DFT results

beta-Ga2O3 (C2/m), Sb on Ga's site, octahedral Ga site, neutral
functional: HSE06
distance between Sb and its 2 nearest O neighbours: 2.11 Å
Sb–O bond-stretching stiffness for each of the 2 O atoms closest to Sb: 6.0 eV/Å²
separation between antimony and its 3rd closest neighbouring oxygen atom: 2.16 Å
Sb–O stretching force constant for the 3rd nearest O atom: 3.4 eV/Å²
interatomic distance r(Sb–O) to the 4th closest O atom: 2.23 Å
bond-stretching force constant k between Sb and its 4th closest O atom: 1.8 eV/Å²

non-crystalline In–Ga–Zn oxide with [In]:[Ga]:[Zn] = 3:1:2, In atom (bonded to 6 O; 3.56 Å from the defect) at an O vacancy holding one H (charge +1; as H on metal; the missing O was bonded to 2 In, 1 Ga and 1 Zn; nearest metals Zn at 2.0 Å, In at 2.1 Å, Ga at 2.3 Å, In at 2.5 Å and Zn at 3.2 Å)
functional: HSE06 on r²SCAN geometries
remark: such values missed their lab check, which had only other elements; a learned potential made the glass
¹¹⁵In quadrupolar coupling constant C_Q: -119 MHz

gaseous GaMe(iPr), name: isopropyl(methyl)gallium
functional: ωB97M-V//ωB97X-D3(BJ)
remark: not checked against measurements
vertical ionization energy: 6.76 eV
adiabatic IE: 5.76 eV
electron affinity at the fixed neutral geometry: 0.62 eV
adiabatic electron affinity EA_ad: 1.06 eV
VDE of the anion: 1.34 eV

isolated neutral Sn–Ir diatomic system, spin-polarized (unrestricted), lowest state found
functional: scalar-relativistic r²SCAN
difference between the numbers of majority- and minority-spin electrons at 0.4 Å: 1
difference between the numbers of majority- and minority-spin electrons at 0.6 Å: 1
difference between the numbers of majority- and minority-spin electrons at 0.7 Å: 1
difference between the numbers of majority- and minority-spin electrons at 0.8 Å: 1
difference between the numbers of majority- and minority-spin electrons at 0.9 Å: 1
difference between the numbers of majority- and minority-spin electrons at 1 Å: 1

amorphous In-Ga-Zn oxide (In:Ga:Zn = 4:2:3), O atom (bonded to 1 In and 2 Zn; 3.69 Å from the defect) at an O vacancy holding one H (charge -1; as H on metal; the missing O was bonded to 3 In; nearest metals In at 1.7 Å, In at 2.1 Å, In at 2.3 Å, Ga at 3.0 Å and Zn at 3.1 Å)
functional: HSE06 on r²SCAN geometries
remark: such values missed their lab check; a learned potential made the glass; it may ionize in a larger cell; metals trap two of the electrons, and in HSE06 such forms are almost never as stable as charge +1
¹⁷O NMR quadrupolar coupling parameter C_Q: 4.95 MHz

amorphous gallium zinc oxide with an atomic Ga:Zn ratio of 1:1, Zn atom (bonded to 5 O at 1.99 to 2.27 Å), pristine, quenched model 1
functional: r²SCAN with semicore states
remark: such values missed their lab check; a learned potential made the glass
zinc-67 quadrupolar coupling C_Q: 20.0 MHz

the gas-phase dissociation GaMe(NiPr2)⁺ → Ga(NiPr2) + CH3⁺
functional: ωB97M-V//ωB97X-D3(BJ)
remark: not checked against measurements
ΔE_diss(0 K): 5.32 eV

IGZO (InGaZnO4) (P2/m), F at an interstitial site, Ga and Zn ordered in rows, charge -1, Cs symmetry, local vibrational mode: the highest of 3, mostly of atoms other than the defect's F
functional: r²SCAN
modal KE fraction (O neighbour, 2.35 Å from defect F): 0.43
modal KE fraction (O neighbour, 2.36 Å from defect F): 0.35
KE(defect F)/KE(mode): 0.04

wz-GaN with a cation-site Y concentration of 16.7%, (0001) film, -3% biaxial strain, Ga40Y8N48 SQS cell, homogeneous polarization switching via the h-BN-like structure
functional: r²SCAN
half the switched polarization along c: 134.2 μC/cm2

gaseous Bi(NMe2), name: (dimethylamido)bismuth
functional: ωB97X-D3(BJ)
remark: a ground state's spin is unsure
Hirshfeld partial charge on bismuth: 0.17 e
Hirshfeld group charge q(NMe₂): -0.17 e
Hirshfeld spin on Bi: 1.75
sum of Hirshfeld atomic spin populations over the dimethylamido ligand: 0.24

polar orthorhombic (Pca21) Hf0.5Zr0.5O2 with Ta on 3.12% of the cation sites and N on 1.56% of the anion sites, zero stress, one Zr16Hf15TaO63N special quasirandom structure (SQS)
functional: r²SCAN
remark: not checked against measurements
a-axis length: 5.266 Å
lattice constant b: 5.046 Å
lattice parameter c: 5.078 Å

amorphous indium gallium oxide with an atomic In:Ga ratio of 1:1, O atom (bonded to 2 In and 1 Ga; 3.38 Å from the defect) at interstitial H (charge -1; as a hydroxyl; nearest metals Ga at 2.4 Å, In at 2.6 Å, In at 2.7 Å, Ga at 2.8 Å and Ga at 2.9 Å)
functional: HSE06 on r²SCAN geometries
remark: such values missed their lab check; a learned potential made the glass; the structure isn't a minimum in HSE06; metals trap two of the electrons, and in HSE06 such forms are almost never as stable as charge +1; includes a lasting rearrangement of the glass
¹⁷O NMR quadrupolar coupling parameter C_Q: 5.52 MHz